Calculated properties

| Formula | Functional | Remark | Result |
|---|---|---|---|
| cyclo-[CCHCHCHCH] on Si-terminated NbSi2(10-12) | optB88-vdW//rev-vdW-DF2 | the same calculation in rev-vdW-DF2 missed its lab check; the surface itself rearranges | formation energy relative to CH4(g) and H2(g) 5.06 eV |
| the gas-phase reaction ZrEt(OMe)3 → ZrEt(OMe)2 + OMe | a collision-limit estimate on PBE0-D3(BJ) | not checked against measurements | upper-limit estimate of log10(k∞ / s⁻¹) at T = 200 °C -32.7; upper-limit estimate of log10(k∞ / s⁻¹) at T = 300 °C -23.7; upper-limit estimate of log10(k∞ / s⁻¹) at T = 400 °C -17.3 |